Compound & System & Theory & Remark & Result \\
\hline
SiCl4 adsorbed on Si-CH3-terminated a-SiO2 (4.1 Si-CH3 nm⁻²) & intact molecule, surface coverage 0.69 nm^-2 & r2SCAN+rVV10 & one small patch, and a learned potential made the glass; at best metastable, as a reacted form is lower in r2SCAN+rVV10 & net Bader charge on the adsorbate 0.01 e; vacuum level shift on adsorption 0.05 eV \\
Ge2H6 adsorbed on the hydroxylated α-Al2O3 (0001) surface (15.3 bridging OH nm⁻²) & intact molecule, surface coverage 0.73 nm^-2 & r2SCAN+rVV10 & - & net Bader charge on the adsorbate 0.02 e; vacuum level shift on adsorption 0.08 eV \\
Al(CH2CHCH2)Cl adsorbed on Al/Ni-terminated NiAl(110) & - & rev-vdW-DF2 & - & net Bader charge on the adsorbate 0.27 e; work function change on adsorption (one adsorbate per 0.94 nm²) -0.39 eV; highest harmonic wavenumber of the adsorbate 3108 cm-1 \\
Rh adatom bearing a cyclic C(CH2)CHCHCHCH ligand on Rh(111) & - & rev-vdW-DF2 & - & net Bader charge on the adsorbate -0.14 e; work function change on adsorption (one adsorbate per 1.01 nm²) -1.14 eV; highest harmonic wavenumber of the adsorbate 3089 cm-1 \\
adsorbed O atom on Cl-precovered Mo(110), Cl precoverage 5.3 × 10¹⁴ cm⁻² & in-plane cell area 1.12 nm² & rev-vdW-DF2 & - & net Bader charge on the adsorbate -1.04 e; work function change on adsorption 0.08 eV; highest harmonic wavenumber of the adsorbate 532 cm-1 \\
H2S on mono-Br-terminated Si(100)-(2×1), both dimer atoms carrying one Br each & intact molecule, surface coverage 0.85 nm^-2 & r2SCAN+rVV10 & - & net Bader charge on the adsorbate 0.01 e; vacuum level shift on adsorption 0.16 eV \\
HCOO* on Ru(0001) & - & rev-vdW-DF2 & - & net Bader charge on the adsorbate -0.59 e; work function change on adsorption (one adsorbate per 1.02 nm²) -0.34 eV; highest harmonic wavenumber of the adsorbate 2962 cm-1 \\
HCl* on I-precovered Ir(111), 5.8 I nm⁻² & in-plane cell area 1.03 nm² & rev-vdW-DF2 & - & net Bader charge on the adsorbate -0.12 e; work function change on adsorption 0.23 eV; highest harmonic wavenumber of the adsorbate 1964 cm-1 \\
GeH4 adsorbed on TiN(111), with a full layer of O in the places of the next N & coverage 1.08 per nm², intact & r2SCAN+rVV10 & an idealized termination & net Bader charge on the adsorbate 0.02 e; work function change on adsorption 0.01 eV \\
atomic H adsorbed on Co/Si-terminated CoSi(100) precovered with 20.5 Co per nm² & in-plane cell area 1.17 nm² & rev-vdW-DF2 & - & net Bader charge on the adsorbate -0.29 e; work function change on adsorption -0.02 eV; highest harmonic wavenumber of the adsorbate 1176 cm-1 \\
ClF3 on hydroxylated anatase TiO2(001) with 4.7 terminal OH per nm² & intact molecule, surface coverage 0.78 nm^-2 & r2SCAN+rVV10 & partly dissociated, with a bond stretched by over 18%; the real surface's reconstruction is left out & net Bader charge on the adsorbate -0.46 e; vacuum level shift on adsorption 0.13 eV \\
adsorbate cyclo[C(CH2CH3)CH2CH2CHCH] on a CoSi2(110) slab with Co and Si both in the terminating layer & - & rev-vdW-DF2 & - & net Bader charge on the adsorbate -0.66 e; work function change on adsorption (one adsorbate per 1.21 nm²) -0.72 eV; highest harmonic wavenumber of the adsorbate 3040 cm-1 \\